DFT results

alpha-lithium nitride, ε_biax = +0.5% in the (0001) plane
functional: GW (G₀W₀@PBEsol)
calculated energy band gap: 1.8 eV
measured: unstrained Li3N (P6/mmm): band gap 2.2 eV (300 K)

TaMo₃Se₅Te₃ [No. 6]
functional: revTPSS
calculated energy band gap: 0.0 eV